Within PBE0-D3(BJ)/SMD//B3LYP-D4 with 12 explicit outer waters, the aqueous-phase deprotonation reaction [In(C2H4NO2)(H2O)4]²⁺ → [In(C2H4NO2)(OH)(H2O)3]⁺ + H⁺ (ligand, in any protonation state: glycinate) (remark: the same calculation in ωB97M-V/SMD missed its lab check; the method's mean absolute error on like measurements is 2.2 log units) is found to have a −log Ka at 25 °C of 2.9.